DFT results

With r2SCAN+rVV10//rev-vdW-DF2, we obtain for RhCl3 adsorbed on Rh(111) with an O precoverage of 9.9 nm⁻² (surface cell area 1.01 nm²) (remark: the same calculation in rev-vdW-DF2 missed its lab check on clean surfaces; the layer rearranges into a higher form than its reference, and a lower one may exist; the search may have missed a lower arrangement of the layer; the slab's lower magnetic state isn't used) an Ead (negative = bound) of -2.77 eV.

With RPBE//rev-vdW-DF2, we obtain for CH3OH* on p-cymene-precovered Ru(10-15) (0.6 cymene/nm²) (1.69 nm² cell, cymene: p-cymene) (remark: the same calculation in rev-vdW-DF2 missed its lab check on clean surfaces; the search may have missed a lower arrangement of the layer) an Ead (negative = bound) of -0.30 eV.

Calculations on N2H4 on Mo(321) at an initial Cp coverage of 2.4 nm⁻² (surface cell area 1.67 nm²) with RPBE//rev-vdW-DF2 (remark: the same calculation in rev-vdW-DF2 missed its lab check on clean surfaces; the layer has a lower arrangement that the search missed) yield an Ead (negative = bound) of -0.50 eV.

With rev-vdW-DF2, we obtain for chd adsorbed on Ir(111) precovered with 6.8 Cl per nm² (1.03 nm² cell, chd: 1,3-cyclohexadiene) (remark: this method missed its lab check on clean surfaces) an Ead (negative = bound) of -1.35 eV and a ΔE_ads relative to the clean surface (positive = weaker adsorption) of 1.17 eV.

With HSE06-D3//r2SCAN+rVV10, we obtain for BCl3 adsorbed on GaN(0001), with H on three in four of the top Ga atoms (coverage 0.95 per nm², intact) (remark: not checked against measurements; the slab has an unscreened polarization field; a bond of the surface opens) an energy of adsorption, negative when adsorption is favorable of -1.93 eV.